Simulation summary

[r²SCAN with HSE06 band edges] rhombohedral lanthanum aluminate in R-3c, Ta at an interstitial site (Ta_i), Δμi = 0 for all elements, relative to the elemental phases (remark: a lower state may be missing; the guest may have taken a host atom's site; an unsure finite-size correction; not checked against measurements): ΔHf (EF = E_VBM + Eg/2) = 5.32 eV, thermodynamically stable charge state at EF = E_VBM + Eg/2 = 5 e
[harmonic transition-state theory on optB88-vdW//rev-vdW-DF2] reaction Ir(EtCp)(cod)* → Ir(cod)* + (EtCp)* on Ir(111) precovered with 3.7 CO per nm², 1.61 nm² cell, cod: 1,5-cyclooctadiene (remark: the same calculation in rev-vdW-DF2 missed its lab check on clean surfaces' barriers; the barrier may be too high, as the path starts above the reactants' lowest state; DFT didn't follow the whole path; may be too fast, as any rise to the separated fragments isn't counted): log10 k_fwd (s⁻¹) at 200 °C = 1.0, log10 k_fwd (s⁻¹) at 300 °C = 3.1, log10 k_fwd (s⁻¹) at 400 °C = 4.6
[RPBE//rev-vdW-DF2] SiH3Cl* → SiH3* + Cl* on F-precovered, Si-terminated tetragonal WSi2(112) (16.9 F/nm²), periodic surface cell of 1.24 square nanometres (remark: not checked against measurements; the surface itself rearranges; the layer rearranges into a higher form than its reference, and a lower one may exist; the layer has a lower arrangement that the search missed; may include a further rebuilding of the surface): reaction energy E_rxn, non-interacting separate adsorbates = 1.75 eV
[r²SCAN+rVV10] glassy SiO2 of low density, reaction Si-O + HCl → Si-Cl + H-O of one molecule with one Si-O bond, transition state for one 1.62 Å Si–O bond chosen for a low TS energy, attacked Si bonded to 4 O, leaving O bonded to 2 Si with a bond angle of 123° (remark: the glass is a bond-switching model; the attacked bond doesn't fully break): Bader charge on Si at the site of attack = 3.23 e, Bader charge on the leaving O atom = -1.55 e, q_Bader(Cl of the molecule) = -0.65 e, Bader effective charge of the H atom that undergoes transfer = 0.59 e
[RPBE on r²SCAN+rVV10 geometries] a shorted capacitor of polar (Pca21) Hf0.5Zr0.5O2 (001) between N-ended TiN(111) electrodes, 8 cation planes thick, ordered alloy, rock-salt TiN strained to fit the film, abrupt single-domain model, polarization counted from cubic fluorite, with 1 O added for each outermost cation at its top interface, polarized toward the top interface (remark: the same calculation in HSE06 missed its lab check; an electrode reconstructed): electron barrier Φe at the interface with negative bound polarization charge = 1.90 eV, n-type Schottky barrier with polarisation pointing towards the interface = 2.07 eV, hole Schottky barrier height with polarization pointing away from the interface = 2.26 eV, φBp at the interface where P points from the film into the electrode = 2.09 eV
[r²SCAN] Al diffusion along the coincidence-site-lattice interface between Ru(0001) and Ti-terminated TiN(111), 16:13 surface unit cells, twist angle 13.9°, in-plane strain in TiN of 0.3% and 0.3% (remark: this method missed its lab check; an idealized interface): ΔE_seg (reference: most stable solute site in bulk Ru, negative = segregation favored) = -0.28 eV
[GGA-PBEsol] diffusion of the pair of substitutional Cl and a vacancy on Si sites in bulk tetragonal MoSi2 (remark: the same calculation in r2SCAN missed its lab check): migration energy = 1.41 eV
[HSE] ordered GeSe0.75S0.25 in P-1, Cd substituting for Ge (Cd_Ge), ordered alloy, 2i site coordinated by 1 S and 2 Se, mean distance 2.53 Å: distance between Cd and its nearest neighbor S in the 0 charge state = 2.55 Å, Cd displacement from the ideal lattice site, charge state 0 = 0.08 Å, distance between Cd and its nearest neighbor S in the -2 charge state = 2.72 Å, Cd displacement from the ideal lattice site, charge state -2 = 0.31 Å